DFT results

At the GGA-PBEsol level, Hf0.75Zr0.25O2, orthorhombic Pbca, antipolar, V_O site fraction 4.69%, uncompensated (unstressed, disorder represented by a single Hf24Zr8O61 quasirandom cell) (remark: not checked against measurements) shows a min(apc, bpc, cpc) of 4.998 Å, an intermediate axis length of the pseudocubic unit cell of 5.030 Å and a longest edge of the pseudocubic cell of 5.221 Å. At the r²SCAN level, polar orthorhombic (Pca21) HfO2 with Ce on 6.25% of the cation sites (clamped to the polar phase's (111) plane at +1% biaxial strain, in its own lowest orientation, one quasi-random Hf30Ce2O64 cell) (remark: not checked against measurements) shows a min(apc, bpc, cpc) of 5.082 Å, an intermediate axis length of the pseudocubic unit cell of 5.108 Å and a longest edge of the pseudocubic cell of 5.290 Å. According to GGA-PBEsol, 6.25 cat% Sr-doped t-HfO2 (P42/nmc) with charge-compensating vacancies on 3.12% of the oxygen sites and dopants filling, one after another, neighboring cation layers normal to the polar-phase b axis (Hf30Sr2O62 cell at its equilibrium lattice parameters) (remark: not checked against measurements; the tetragonal cell is distorted, and is tetragonal only on average) has a min(apc, bpc, cpc) of 5.099 Å, an intermediate axis length of the pseudocubic unit cell of 5.110 Å and a longest edge of the pseudocubic cell of 5.110 Å. According to r2SCAN+rVV10, ZrO2:Ag (6.25 cat%) in the monoclinic P21/c phase with compensating V_O on 4.69% of sites (unstressed, disorder represented by a single Zr30Ag2O61 quasirandom cell) (remark: not checked against measurements) has a min(apc, bpc, cpc) of 5.141 Å, an intermediate axis length of the pseudocubic unit cell of 5.216 Å and a longest edge of the pseudocubic cell of 5.320 Å. According to DFT-LDA, Ca-doped m-ZrO2 (space group P21/c), 3.12 cat.% Ca, with 1.56% compensating and 3.12% uncompensated vacancies on the O sites (unstressed, disorder represented by a single Zr31CaO61 quasirandom cell) (remark: not checked against measurements; only r2SCAN+rVV10 found the lowest electronic state) has a min(apc, bpc, cpc) of 5.088 Å, an intermediate axis length of the pseudocubic unit cell of 5.177 Å and a longest edge of the pseudocubic cell of 5.237 Å. According to GGA-PBEsol, the non-polar Pbcn phase of HfO2 with 12.5% of the cations replaced by Fe and 3.12% of the O sites vacant for charge compensation (unstressed, disorder represented by a single Hf28Fe4O62 quasirandom cell) (remark: not checked against measurements) has a min(apc, bpc, cpc) of 4.915 Å, an intermediate axis length of the pseudocubic unit cell of 5.165 Å and a longest edge of the pseudocubic cell of 5.608 Å. According to GGA-PBEsol, antipolar Pbca-Hf0.5Zr0.5O2 with 6.25% of the host cations replaced by silicon (+1% biaxial strain relative to the polar phase's (001) plane, lowest-energy orientation for this phase, one Hf15Zr15Si2O64 SQS cell) (remark: not checked against measurements) has a min(apc, bpc, cpc) of 4.936 Å, an intermediate axis length of the pseudocubic unit cell of 5.068 Å and a longest edge of the pseudocubic cell of 5.336 Å. At the r2SCAN+rVV10 level, HfO2:La (12.5 cat%) in the monoclinic P21/c phase with compensating V_O on 3.12% of sites (0% biaxial strain relative to the polar phase's (001) plane, lowest-energy orientation for this phase, one Hf28La4O62 SQS cell) (remark: not checked against measurements) shows a min(apc, bpc, cpc) of 5.094 Å, an intermediate axis length of the pseudocubic unit cell of 5.269 Å and a longest edge of the pseudocubic cell of 5.328 Å. According to GGA-PBEsol, ZrO2:Ca (3.12 cat%) in the monoclinic P21/c phase with compensating V_O on 1.56% of sites (-2% biaxial strain relative to the polar phase's (001) plane, lowest-energy orientation for this phase, one Zr31CaO63 SQS cell) (remark: not checked against measurements) has a min(apc, bpc, cpc) of 4.953 Å, an intermediate axis length of the pseudocubic unit cell of 5.154 Å and a longest edge of the pseudocubic cell of 5.383 Å. At the r²SCAN level, non-polar orthorhombic (Pbcn) Hf0.5Zr0.5O2 with Ce on 6.25% of the cation sites (clamped to the polar phase's (001) plane at -2% biaxial strain, in its own lowest orientation, one quasi-random Hf15Zr15Ce2O64 cell) (remark: not checked against measurements) shows a min(apc, bpc, cpc) of 4.977 Å, an intermediate axis length of the pseudocubic unit cell of 5.180 Å and a longest edge of the pseudocubic cell of 5.753 Å. At the r²SCAN level, HfO2, tetragonal, S.G. P42/nmc, cation sites 6.25% Ba and 6.25% Mo (unstressed, disorder represented by a single Hf28Ba2Mo2O64 quasirandom cell) (remark: not checked against measurements; the tetragonal cell is distorted, and is tetragonal only on average) shows a min(apc, bpc, cpc) of 5.130 Å, an intermediate axis length of the pseudocubic unit cell of 5.154 Å and a longest edge of the pseudocubic cell of 5.231 Å. According to GGA-PBEsol, t-Hf0.5Zr0.5O2:Mg (P42/nmc) with 9.38% Mg on the cation sublattice and 4.69% charge-compensating V_O on the O sublattice (unstressed, disorder represented by a single Zr15Hf14Mg3O61 quasirandom cell) (remark: not checked against measurements) has a min(apc, bpc, cpc) of 5.055 Å, an intermediate axis length of the pseudocubic unit cell of 5.056 Å and a longest edge of the pseudocubic cell of 5.102 Å. According to r²SCAN, monoclinic (P21/c) ZrO2 with Co on 6.25% of the cation sites and compensating vacancies on 3.12% of the O sites (stress-free, one quasi-random Zr30Co2O62 cell) (remark: not checked against measurements) has a min(apc, bpc, cpc) of 5.162 Å, an intermediate axis length of the pseudocubic unit cell of 5.203 Å and a longest edge of the pseudocubic cell of 5.327 Å. At the GGA-PBEsol level, t-Hf0.5Zr0.5O2:Sc (P42/nmc) with 12.5% Sc on the cation sublattice and 3.12% charge-compensating V_O on the O sublattice (unstressed, disorder represented by a single Hf14Zr14Sc4O62 quasirandom cell) (remark: not checked against measurements) shows a min(apc, bpc, cpc) of 5.052 Å, an intermediate axis length of the pseudocubic unit cell of 5.055 Å and a longest edge of the pseudocubic cell of 5.122 Å. At the r²SCAN level, tetragonal (P42/nmc) HfO2 with Sc on 6.25% of the cation sites and compensating vacancies on 1.56% of the O sites (clamped to the polar phase's (111) plane at -1% biaxial strain, in its own lowest orientation, one quasi-random Hf30Sc2O63 cell) (remark: not checked against measurements; the tetragonal cell is distorted, and is tetragonal only on average) shows a min(apc, bpc, cpc) of 5.086 Å, an intermediate axis length of the pseudocubic unit cell of 5.088 Å and a longest edge of the pseudocubic cell of 5.166 Å. According to r2SCAN+rVV10, ZrO2, tetragonal, S.G. P42/nmc, cation sites 6.25% In and 6.25% Ta (unstressed, disorder represented by a single Zr28In2Ta2O64 quasirandom cell) (remark: not checked against measurements) has a min(apc, bpc, cpc) of 5.079 Å, an intermediate axis length of the pseudocubic unit cell of 5.081 Å and a longest edge of the pseudocubic cell of 5.220 Å. At the GGA-PBEsol level, monoclinic (P21/c) HfO2 with Y on 6.25% of the cation sites and Ta on 6.25% of the cation sites (clamped to the polar phase's (001) plane at -2% biaxial strain, in its own lowest orientation, one quasi-random Hf28Y2Ta2O64 cell) (remark: not checked against measurements) shows a min(apc, bpc, cpc) of 4.929 Å, an intermediate axis length of the pseudocubic unit cell of 5.130 Å and a longest edge of the pseudocubic cell of 5.357 Å. At the r²SCAN level, m-Hf0.5Zr0.5O2 (P21/c) (+2% biaxial strain relative to the polar phase's (101) plane, lowest-energy orientation for this phase, one Hf16Zr16O64 SQS cell) (remark: not checked against measurements) shows a min(apc, bpc, cpc) of 5.020 Å, an intermediate axis length of the pseudocubic unit cell of 5.134 Å and a longest edge of the pseudocubic cell of 5.152 Å. At the r²SCAN level, antipolar Pbca-Hf0.5Zr0.5O2 with 6.25% of the host cations replaced by germanium (+2% biaxial strain relative to the polar phase's (111) plane, lowest-energy orientation for this phase, one Hf15Zr15Ge2O64 SQS cell) (remark: not checked against measurements) shows a min(apc, bpc, cpc) of 5.073 Å, an intermediate axis length of the pseudocubic unit cell of 5.092 Å and a longest edge of the pseudocubic cell of 5.288 Å. According to HSE, P21/c Hf0.5Zr0.5O2 with 6.25% of the cations replaced by C (unstressed, disorder represented by a single Hf15Zr15C2O64 quasirandom cell) (remark: not checked against measurements) has a min(apc, bpc, cpc) of 5.158 Å, an intermediate axis length of the pseudocubic unit cell of 5.165 Å and a longest edge of the pseudocubic cell of 5.319 Å. At the DFT-LDA level, tetragonal (P42/nmc) HfO2 with Cr on 6.25% of the cation sites and compensating vacancies on 1.56% of the O sites (stress-free, one quasi-random Hf30Cr2O63 cell) (remark: not checked against measurements; the tetragonal cell is distorted, and is tetragonal only on average) shows a min(apc, bpc, cpc) of 5.008 Å, an intermediate axis length of the pseudocubic unit cell of 5.025 Å and a longest edge of the pseudocubic cell of 5.130 Å. At the GGA-PBEsol level, antipolar orthorhombic Pbca ZrO2 with a gadolinium cation fraction of 12.5% and a compensating oxygen-vacancy concentration of 3.12% of O sites (unstressed, disorder represented by a single Zr28Gd4O62 quasirandom cell) (remark: not checked against measurements) shows a min(apc, bpc, cpc) of 5.080 Å, an intermediate axis length of the pseudocubic unit cell of 5.140 Å and a longest edge of the pseudocubic cell of 5.269 Å. At the r²SCAN level, tetragonal (P42/nmc) ZrO2 with Se on 1.56% of the anion sites (Zr32O63Se cell at its equilibrium lattice parameters) (remark: not checked against measurements; the tetragonal cell is distorted, and is tetragonal only on average) shows a min(apc, bpc, cpc) of 5.130 Å, an intermediate axis length of the pseudocubic unit cell of 5.134 Å and a longest edge of the pseudocubic cell of 5.296 Å. At the r²SCAN level, Hf0.5Zr0.5O2:Sr (9.38 cat%) in the monoclinic P21/c phase with compensating V_O on 4.69% of sites (unstressed, disorder represented by a single Zr15Hf14Sr3O61 quasirandom cell) (remark: not checked against measurements) shows a min(apc, bpc, cpc) of 5.176 Å, an intermediate axis length of the pseudocubic unit cell of 5.219 Å and a longest edge of the pseudocubic cell of 5.333 Å. At the r²SCAN level, t-Hf0.5Zr0.5O2:Ca (P42/nmc) with 6.25% Ca on the cation sublattice and 3.12% charge-compensating V_O on the O sublattice (+2% biaxial strain relative to the polar phase's (111) plane, lowest-energy orientation for this phase, one Hf15Zr15Ca2O62 SQS cell) (remark: not checked against measurements; the tetragonal cell is distorted, and is tetragonal only on average) shows a min(apc, bpc, cpc) of 5.128 Å, an intermediate axis length of the pseudocubic unit cell of 5.135 Å and a longest edge of the pseudocubic cell of 5.235 Å. According to HSE, tetragonal (P42/nmc) ZrO2 with Sn on 3.12% of the cation sites and uncompensated vacancies on 3.12% of the O sites (stress-free, one quasi-random Zr31SnO62 cell) (remark: not checked against measurements) has a min(apc, bpc, cpc) of 5.079 Å, an intermediate axis length of the pseudocubic unit cell of 5.079 Å and a longest edge of the pseudocubic cell of 5.205 Å. According to GGA-PBEsol, t-ZrO2:Co (P42/nmc) with 9.38% Co on the cation sublattice and 4.69% charge-compensating V_O on the O sublattice (unstressed, disorder represented by a single Zr29Co3O61 quasirandom cell) (remark: not checked against measurements) has a min(apc, bpc, cpc) of 5.059 Å, an intermediate axis length of the pseudocubic unit cell of 5.060 Å and a longest edge of the pseudocubic cell of 5.133 Å. At the r2SCAN+rVV10 level, monoclinic (P21/c) ZrO2 with Sc on 6.25% of the cation sites and compensating vacancies on 1.56% of the O sites (clamped to the polar phase's (001) plane at -3% biaxial strain, in its own lowest orientation, one quasi-random Zr30Sc2O63 cell) (remark: not checked against measurements) shows a min(apc, bpc, cpc) of 4.908 Å, an intermediate axis length of the pseudocubic unit cell of 5.102 Å and a longest edge of the pseudocubic cell of 5.413 Å. According to GGA-PBEsol, monoclinic (P21/c) HfO2 with Nb on 12.5% of the cation sites and N on 6.25% of the anion sites (stress-free, one quasi-random Hf28Nb4O60N4 cell) (remark: not checked against measurements) has a min(apc, bpc, cpc) of 5.079 Å, an intermediate axis length of the pseudocubic unit cell of 5.155 Å and a longest edge of the pseudocubic cell of 5.267 Å. According to r²SCAN, antipolar orthorhombic Pbca ZrO2 with a lead cation fraction of 9.38% and a compensating oxygen-vacancy concentration of 4.69% of O sites (unstressed, disorder represented by a single Zr29Pb3O61 quasirandom cell) (remark: not checked against measurements) has a min(apc, bpc, cpc) of 5.033 Å, an intermediate axis length of the pseudocubic unit cell of 5.171 Å and a longest edge of the pseudocubic cell of 5.312 Å. At the DFT-LDA level, tetragonal (P42/nmc) Hf0.5Zr0.5O2 with Mg on 3.12% of the cation sites and compensating vacancies on 1.56% of the O sites (clamped to the polar phase's (111) plane at -3% biaxial strain, in its own lowest orientation, one quasi-random Zr16Hf15MgO63 cell) (remark: not checked against measurements; the tetragonal cell is distorted, and is tetragonal only on average) shows a min(apc, bpc, cpc) of 5.023 Å, an intermediate axis length of the pseudocubic unit cell of 5.029 Å and a longest edge of the pseudocubic cell of 5.137 Å. According to GGA-PBEsol, antipolar orthorhombic Pbca ZrO2 with an antimony cation fraction of 18.8% and a compensating oxygen-vacancy concentration of 4.69% of O sites (unstressed, disorder represented by a single Zr26Sb6O61 quasirandom cell) (remark: not checked against measurements; a more distorted form of the stress-free antipolar phase is lower) has a min(apc, bpc, cpc) of 5.071 Å, an intermediate axis length of the pseudocubic unit cell of 5.132 Å and a longest edge of the pseudocubic cell of 5.280 Å.